Computed values

With r2SCAN+rVV10, we obtain for WF6 adsorbed on amorphous SiO2 with 2.1 OSiMe3 and 2.1 OH per nm² (coverage 0.69 per nm², intact) (remark: distant slab atoms move, so it may depend on the cell's size; one small patch, and a learned potential made the glass; the surface is metastable, as it has a lower form) a shortest W(adsorbate)-O(surface) bond length of 2.18 Å, a shortest O-H···F hydrogen bond length, from surface H to acceptor F of 1.87 Å and a largest-magnitude change in W-F bond length on adsorption (signed) of 0.067 Å.
With vdW-DF2, we obtain for WCl₅ adsorbed on Ir(111)-(2×2)-O with 0.25 ML O in fcc hollows (coverage 0.98 per nm², intact) (remark: a bond of the surface opens) a shortest W(adsorbate)-O(surface) bond length of 1.80 Å.
With r2SCAN+rVV10, we obtain for WF₆ bound to hydroxylated α-Al₂O₃(0001), areal density of bridging OH 15.3/nm² (coverage 0.73 per nm², intact) (remark: a bond of the surface opens) a shortest W(adsorbate)-O(surface) bond length of 1.96 Å, a shortest O-H···F hydrogen bond length, from surface H to acceptor F of 1.78 Å and a largest-magnitude change in W-F bond length on adsorption (signed) of 0.089 Å.
Calculations on W(NtBu)2(NMe2)2 adsorbed on Mo(110), with half a layer of O in threefold hollows (2×1) (coverage 0.55 per nm², intact) with rev-vdW-DF2 yield a shortest W(adsorbate)-O(surface) bond length of 2.25 Å.